Calculated properties

- tetragonal Ta5WCo4 intermetallic (No. 123), P = 3 GPa: HISS calculated bandgap energy 0.00 eV
- BaCaTi2O6 (Pmm2): GW (G0W0 from r2SCAN) calculated bandgap energy 3.99 eV
- 21H-silicon carbide, (0001) in-plane biaxial strain of +1.5%: DD-RSH-CAM calculated bandgap energy 2.67 eV [measured: unstrained SiC (4H, P63mc): band gap = 3.26 eV (300 K)]
- cubic vanadium disulfide (No. 205), uudd state: DFT (r2SCAN) calculated bandgap energy 0.89 eV